First-principles data

formula & space group & system & method & result \\
\hline
Al6 Co4 Nb1 Ta1 & I4/mmm, #139 & biaxial ε$_∥$ = +1%, (100) plane & GGA-PBEsol & lowest optical phonon at the zone centre (negative if imaginary) 111.0 cm⁻¹ \\
Bi1 Li2 Te4 Y1 & P2/m, #10 & - & rev-vdW-DF2 & formation energy -0.97 eV per atom \\
pyrite-type PtSb$_2$ & - & - & SevenNet-0 (machine-learned potential) & lowest optical phonon at the zone centre (negative if imaginary) 41.57 cm⁻¹ \\
Bi1 Na1 Te2 Zr2 & R$\bar{3}$m, #166 & pressure: 1.5 GPa & HSE & density of states within about 0.2 eV of the Fermi level 0.303 states/eV per atom \\
O6 Pb1 S1 W1 & P3, #143 & in the BaSWO$_6$ lattice & DD-r²SCANH & computed smallest direct gap 5.274 eV \\
N2 Sc1 Zr2 & Immm, #71 & - & r²SCAN-L & density of states within about 0.2 eV of the Fermi level 0.557 states/eV per atom \\
In2 N5 P1 Si2 Sr2 & P1, #1 & - & r²SCAN & density 4.887 g/cm³; mean distance to the nearest neighbour 1.972 Å; lattice constant a 5.725 Å; lattice constant b 5.960 Å; lattice constant c 6.284 Å; mean distance from the In site to its first shell of neighbours 2.174 Å \\
In1 O1 & I4/mmm, #139 & - & MS2 & volume 18.2 Å³ per atom \\
Al1 Ni3 Sr1 Zn1 & P2/m, #10 & - & HSE & computed band gap 0.00 eV \\
CdHgZn5O7 & R3m & - & MACE-MPA-0+D3(BJ) (machine-learned potential) & shear modulus (Hill average) 23.62 GPa; Young's modulus (Hill average) 66.32 GPa; elastic constant C11 158.1 GPa; elastic constant C12 89.11 GPa; elastic constant C13 84.66 GPa; elastic constant C33 208.5 GPa \\
B2NP & R3m & +1.5% biaxial strain in the (10-10) plane & WC & energy relative to the unstrained cell 6.744 meV/atom; mean in-plane stress, positive in tension 7.866 GPa \\
C2 Cu1 N2 S2 & C2/m, #12 & - & PBEsol+SOC & magnetic moment 0.14 μB per atom \\